First-principles data

compound  case  theory  remark  electron Schottky barrier height at the metal/oxide interface [eV]
W(110)/a-HfO₂/W(110) stack  interface no. 2  DFT-r2SCAN  one small model of the interface; the same calculation in HSE06 failed its lab check  1.14
TaN(001)/a-SiO₂/TaN(001) sandwich structure with 4.0 additional oxygen atoms per square nanometre  interface no. 1  DFT-HSE06  one small model of the interface; this method failed its lab check  3.34
stack of monoclinic HfO2(010) between Mo(110) electrodes  interface no. 1  LAK  one small model of the interface; the same calculation in HSE06 failed its lab check  1.26
a stack of amorphous Al2O3 between TiN(001) electrodes with 5.2 more O per nm²  interface 2  DFT-HSE06  one small model of the interface; this method failed its lab check  2.23
stack of orthorhombic Hf0.5Zr0.5O2 between TiN(111) electrodes with 5.6 more O per nm²  interface no. 1  DFT-r2SCAN  one small model of the interface; the same calculation in HSE06 failed its lab check  0.15
stack of monoclinic HfO2(001) between TiN(111) electrodes  interface no. 1  LAK  one small model of the interface; the same calculation in HSE06 failed its lab check  0.58
W(110)/a-Al₂O₃/W(110) stack  interface no. 2  DFT-r2SCAN  one small model of the interface; the same calculation in HSE06 failed its lab check  1.12
a stack of amorphous ZrO2 between TiN(001) electrodes with 5.2 more O per nm²  interface 2  LAK  one small model of the interface; the same calculation in HSE06 failed its lab check  1.61
Pt(111)/a-SiO₂/Pt(111) stack  interface no. 2  DFT-r2SCAN  one small model of the interface; the same calculation in HSE06 failed its lab check  3.69
stack of orthorhombic Hf0.5Zr0.5O2 between W(001) electrodes with 6.0 more O per nm²  interface no. 2  DFT-r2SCAN  one small model of the interface; the same calculation in HSE06 failed its lab check  1.69
Pt(111)/a-Al₂O₃/Pt(111) stack  interface no. 1  DFT-HSE06  one small model of the interface; run without spin; this method failed its lab check  3.08